Calculated properties

1. V2NiRh (Cmcm), +3% uniaxial strain along [100], other dimensions held: GGA-PBEsol D(E) averaged from about 0.2 eV below to about 0.2 eV above EF 1.147 states/eV per atom, strain energy 9.598 meV per atom, applied uniaxial stress (σ > 0 for tension) 8.190 GPa
2. TiW2Ga3 (Cmmm, orthorhombic): r²SCAN D(E) averaged from about 0.2 eV below to about 0.2 eV above EF 0.531 states/eV per atom
3. HfRh5 (Cmmm, orthorhombic), biaxially strained by +1.5% in the (100) plane: r²SCAN D(E) averaged from about 0.2 eV below to about 0.2 eV above EF 1.071 states/eV per atom, average in-plane normal stress (+ tensile, − compressive) 4.931 GPa
4. Sb3Se4 (R-3m): mBEEF D(E) averaged from about 0.2 eV below to about 0.2 eV above EF 0.413 states/eV per atom
5. Pt2PdNi3 (P3m1, trigonal): LDA D(E) averaged from about 0.2 eV below to about 0.2 eV above EF 1.750 states/eV per atom, spin polarization near the Fermi level -61.62 %, highest spin magnetic moment among all atomic sites 0.786 Bohr magnetons
6. elemental silver (Ag) (Fm-3m, cubic), biaxially strained by -1.5% in the (110) plane: r²SCAN D(E) averaged from about 0.2 eV below to about 0.2 eV above EF 0.254 states/eV per atom, ⟨vF⟩ 14.81 10⁵ m/s, average in-plane normal stress (+ tensile, − compressive) -2.547 GPa
7. Ti2Mo3 (R-3m, rhombohedral): GGA-PBEsol D(E) averaged from about 0.2 eV below to about 0.2 eV above EF 0.970 states/eV per atom
8. Au3Cu4Si (P4/mmm), at 9 GPa: r²SCAN D(E) averaged from about 0.2 eV below to about 0.2 eV above EF 0.274 states/eV per atom
9. Pt3Fe2Co (Pmm2, orthorhombic): r²SCAN D(E) averaged from about 0.2 eV below to about 0.2 eV above EF 0.646 states/eV per atom, spin polarization near the Fermi level -58.50 %, highest spin magnetic moment among all atomic sites 3.149 Bohr magnetons
10. Hf2Ta3Bi4 (Cm): WC D(E) averaged from about 0.2 eV below to about 0.2 eV above EF 0.626 states/eV per atom
11. YbNi2Ge2 (I4/mmm, tetragonal): r2SCAN+rVV10 D(E) averaged from about 0.2 eV below to about 0.2 eV above EF 0.595 states/eV per atom
12. BaSrGe4 (P2/m), on the lattice of BaSrSi4: GGA-PBEsol D(E) averaged from about 0.2 eV below to about 0.2 eV above EF 0.120 states/eV per atom
13. TiTaNbN3 (P3m1, trigonal), at 6 GPa: r²SCAN D(E) averaged from about 0.2 eV below to about 0.2 eV above EF 0.418 states/eV per atom
14. TaCo4Al5 (P4/mmm, tetragonal): HSE D(E) averaged from about 0.2 eV below to about 0.2 eV above EF 0.264 states/eV per atom, polycrystalline shear modulus in the Voigt-Reuss-Hill approximation 135.7 GPa, E_Hill 329.5 GPa, elastic constant C11 383.1 GPa, elastic constant C12 91.84 GPa, elastic constant C13 116.9 GPa
15. Ni2Te (P63/mmc): GGA-PBEsol D(E) averaged from about 0.2 eV below to about 0.2 eV above EF 0.824 states/eV per atom, polycrystalline shear modulus in the Voigt-Reuss-Hill approximation 26.03 GPa, E_Hill 73.37 GPa, elastic constant C11 173.2 GPa, elastic constant C12 154.5 GPa, elastic constant C13 101.7 GPa
16. V5Ru3 (P4/mmm), +2.25% biaxial strain in the (001) plane: r2SCAN+SOC D(E) averaged from about 0.2 eV below to about 0.2 eV above EF 1.094 states/eV per atom, strain energy 18.57 meV per atom, average in-plane normal stress (+ tensile, − compressive) 9.893 GPa
17. Ti3SbO2 (P-3m1, trigonal), at 3 GPa: SOGGA11 D(E) averaged from about 0.2 eV below to about 0.2 eV above EF 0.899 states/eV per atom
18. lanthanum polonide (LaPo) (Fm-3m, cubic): GGA-PBEsol D(E) averaged from about 0.2 eV below to about 0.2 eV above EF 0.764 states/eV per atom, ⟨vF⟩ 5.952 10⁵ m/s, polycrystalline shear modulus in the Voigt-Reuss-Hill approximation 19.26 GPa, E_Hill 51.74 GPa, elastic constant C11 143.5 GPa, elastic constant C12 10.60 GPa
19. Ba2NiAg3Si2 (P3m1, trigonal), cell parameters taken from Ba2NiCu3Si2: GGA-PBEsol D(E) averaged from about 0.2 eV below to about 0.2 eV above EF 0.448 states/eV per atom, E_Hill 88.10 GPa, elastic constant C13 73.96 GPa, elastic constant C33 124.8 GPa, elastic constant C44 21.97 GPa
20. Tl4SSe (C2/m), -0.8% biaxial strain in the (010) plane: r²SCAN D(E) averaged from about 0.2 eV below to about 0.2 eV above EF 0.059 states/eV per atom
21. MnFe2Pt2Ni5 (P4/mmm), +1% uniaxial strain along [100]: BEEF-vdW D(E) averaged from about 0.2 eV below to about 0.2 eV above EF 1.165 states/eV per atom, spin polarization near the Fermi level -37.61 %, highest spin magnetic moment among all atomic sites 3.370 Bohr magnetons
22. HfCuPb (P63/mmc, hexagonal): r²SCAN (remark: doubtful) D(E) averaged from about 0.2 eV below to about 0.2 eV above EF 0.337 states/eV per atom
23. B1 cadmium(II) oxide, biaxially strained by +2% in the (110) plane: LDA D(E) averaged from about 0.2 eV below to about 0.2 eV above EF 0.208 states/eV per atom, ⟨vF⟩ 2.280 10⁵ m/s
24. Li3Ge (Fm-3m, cubic): r²SCAN D(E) averaged from about 0.2 eV below to about 0.2 eV above EF 0.321 states/eV per atom, ⟨vF⟩ 7.806 10⁵ m/s